{"formula": "K2AcPuS4", "sg": "P2/m", "xc": "r2SCAN+rVV10", "enthalpy of formation [eV/atom]": -2.07}
{"formula": "At2Cl", "sg": "C2", "xc": "r2SCAN+rVV10", "average atomic basin volume of astatine from Bader analysis [Å³]": 44.3, "average atomic basin volume of chlorine from Bader analysis [Å³]": 30.4}
{"formula": "Al5As3S3", "sg": "Pmm2", "xc": "r2SCAN", "distance to the convex hull [meV per atom]": 25, "cohesive energy [eV/atom]": 4.10, "crystal density [g/cm^3]": 3.01}
{"formula": "Cs3Sc3ZrS8", "sg": "R-3m", "xc": "r2SCAN+rVV10", "Sc–S nearest-neighbor distance [Å]": 2.59, "Zr–S nearest-neighbor distance [Å]": 2.59, "Cs–S nearest-neighbor distance [Å]": 3.42}
{"formula": "Mg30NiFeO32", "sg": "P4/mmm", "xc": "r2SCAN+U", "mean net atomic charge of Mg from Bader analysis [e]": 1.74, "mean net atomic charge of Ni from Bader analysis [e]": 1.24, "mean net atomic charge of Fe from Bader analysis [e]": 1.39, "mean net atomic charge of O from Bader analysis [e]": -1.72}
{"formula": "Y2CrAlC", "sg": "P4/mmm", "xc": "r2SCAN", "ratio of absorption cross-section to particle volume for a small sphere suspended in water at wavelengths of 400 to 700 nm [μm²/μm³]": 14, "ratio of absorption cross-section to particle volume for a small sphere suspended in water at wavelengths of 700 to 1350 nm [μm²/μm³]": 5.3}
{"formula": "C9H11NO6S", "sg": "P-1", "xc": "r2SCAN+SOC", "spin splitting of the valence band [meV]": 0.00, "VB spin-splitting coefficient α [eV Å]": 0.00, "conduction-electron spin splitting [meV]": 0.00, "linear spin-splitting coefficient of the conduction band [eV Å]": 0.00}
{"formula": "TiAu2Zn2", "sg": "Cmcm", "xc": "r2SCAN", "absorptive part ε_2 of the interband dielectric function averaged from 800 to 2500 nm": 39}
{"formula": "CaZrPt", "sg": "P4/nmm", "xc": "r2SCAN", "N(E_F) including spin-orbit coupling [per eV per atom]": 0.82, "cohesive energy E_c including the spin-orbit interaction [eV/atom]": 5.09}
{"formula": "La2O", "sg": "P4/mmm", "xc": "r2SCAN", "remark": "metallic, and in good metals electrons carry most of the heat", "electronic thermal conductivity LσT at room temperature (Wiedemann–Franz) [W m-1 K-1]": 13, "bulk-to-shear modulus ratio": 2.54, "v_l [km/s]": 4.00, "transverse elastic wave velocity v_t [km/s]": 2.03, "mean acoustic wave velocity [km/s]": 2.28, "Debye characteristic temperature [K]": 238, "minimum lattice contribution to the thermal conductivity [W m-1 K-1]": 0.55}
{"formula": "Sr2V(PO4)3", "sg": "C2/c", "xc": "r2SCAN", "mean net atomic charge of Sr from Bader analysis [e]": 1.72, "mean net atomic charge of V from Bader analysis [e]": 2.44, "mean net atomic charge of P from Bader analysis [e]": 3.86, "mean net atomic charge of O from Bader analysis [e]": -1.45}
{"formula": "C18H24F12N8NiP2", "sg": "P-1", "xc": "r2SCAN+rVV10", "density of states effective mass for electrons [m_e]": 3.4, "CB effective density of states at room temperature [cm^-3]": 1.6e+20, "energy separation between the two lowest conduction bands [eV]": 1.05, "hole DOS mass m_dh [m_e]": 19, "effective density of states in the valence band at room temperature [cm^-3]": 2.1e+21, "splitting of the top two valence bands [eV]": 0.16}